Simulation summary

LAK on r²SCAN geometries gives a Ga atom (bonded to 4 O; 2.69 Å from the defect) at interstitial H (charge +1; as a hydroxyl; nearest metals Ga at 2.3 Å, Ga at 2.6 Å, Ga at 2.7 Å, Ga at 3.1 Å and Ga at 3.3 Å) in amorphous oxide of Ga and Zn in the atomic ratio 2:1 (remark: such values missed their lab check; a learned potential made the glass; includes a lasting rearrangement of the glass) a quadrupole coupling C_Q of ⁷¹Ga of -12.5 MHz.
r²SCAN predicts that a Ga atom (bonded to 6 O at 1.87 to 2.22 Å) in Ga2O3 (amorphous) (non-defective cell, melt-quench realization 8) (remark: such values missed their lab check; a learned potential made the glass) has a quadrupole coupling C_Q of ⁷¹Ga of 9.0 MHz and a field-gradient asymmetry η of 0.84.
HSE06 on r²SCAN geometries predicts that a Ga atom (with a share of the trapped electrons; neighbours O at 1.88, 1.92 and 1.99 Å; nearest metal Zn at 2.55 Å; 1.58 Å from the defect) at an O vacancy with one H 3.1 Å away (charge -1; as H on metal; the missing O was bonded to 1 Ga and 2 Zn; the metals nearest to the vacant site are Zn at 1.6 Å, Ga at 1.6 Å, Zn at 2.2 Å, Zn at 2.6 Å and In at 3.3 Å) in In-Ga-Zn oxide (amorphous, 2:1:1 metal atomic ratio) (remark: such values missed their lab check; a learned potential made the glass; the structure isn't a minimum in HSE06; it may ionize in a larger cell; metals trap two of the electrons, and in HSE06 such forms are almost never as stable as charge +1) has a quadrupole coupling C_Q of ⁷¹Ga of -21.0 MHz and a field-gradient asymmetry η of 0.77.
r²SCAN gives a Ga atom (neighbours O at 1.87, 1.87 and 1.95 Å; H at 1.57 Å; nearest metal Ga at 3.01 Å; 1.57 Å from the defect) at an O vacancy holding two H (charge +2; as one H on metal and a hydroxyl; the missing O was bonded to 2 Ga and 1 Zn; nearest metals Ga at 1.8 Å, Ga at 2.1 Å, Zn at 2.5 Å, Ga at 2.9 Å and Ga at 3.1 Å) in amorphous oxide of Ga and Zn in the atomic ratio 5:1 (remark: such values missed their lab check; a learned potential made the glass) a quadrupole coupling C_Q of ⁷¹Ga of -21.3 MHz and a field-gradient asymmetry η of 0.70.
r²SCAN gives a Ga atom (with a share of the trapped electrons; neighbours O at 1.85, 1.92 and 1.92 Å; nearest metal In at 2.57 Å; 5.11 Å from the defect) at an O vacancy holding one H (charge -1; as H on metal; the missing O was bonded to 1 In and 3 Ga; nearest metals Ga at 1.4 Å, Ga at 2.0 Å, Ga at 2.3 Å, In at 3.1 Å and Ga at 3.3 Å) in amorphous In-Ga oxide (In:Ga = 1:2) (remark: such values missed their lab check; a learned potential made the glass; metals trap two of the electrons, and in HSE06 such forms are almost never as stable as charge +1) a quadrupole coupling C_Q of ⁷¹Ga of -23.1 MHz and a field-gradient asymmetry η of 0.11.
LAK on r²SCAN geometries predicts that a Ga atom (bonded to 4 O; 2.70 Å from the defect) at interstitial H (charge -1; as a hydroxyl; nearest metals Ga at 2.3 Å, Zn at 2.6 Å, In at 2.7 Å, Ga at 2.7 Å and Ga at 3.0 Å) in amorphous In-Ga-Zn oxide (In:Ga:Zn = 3:2:1) (remark: such values missed their lab check; a learned potential made the glass; it may ionize in a larger cell; metals trap two of the electrons, and in HSE06 such forms are almost never as stable as charge +1; the sign means little, as η is near 1) has a quadrupole coupling C_Q of ⁷¹Ga of 14.3 MHz.
r²SCAN predicts that a Ga atom (bonded to 5 O at 1.84 to 2.06 Å) in In-Ga-Zn oxide (amorphous, 1:2:1 metal atomic ratio) (non-defective cell, melt-quench realization 7) (remark: such values missed their lab check; a learned potential made the glass) has a quadrupole coupling C_Q of ⁷¹Ga of -13.9 MHz and a field-gradient asymmetry η of 0.89.
HSE06 on r²SCAN geometries gives a Ga atom (bonded to 5 O; 3.68 Å from the defect) at an O vacancy holding one H (charge -1; as H on metal; the missing O was bonded to 1 In and 2 Ga; nearest metals Ga at 1.7 Å, In at 1.9 Å, Ga at 2.1 Å, Ga at 3.1 Å and Ga at 3.6 Å) in amorphous oxide of In and Ga in the atomic ratio 1:5 (remark: such values missed their lab check; a learned potential made the glass; metals trap two of the electrons, and in HSE06 such forms are almost never as stable as charge +1) a quadrupole coupling C_Q of ⁷¹Ga of -12.6 MHz.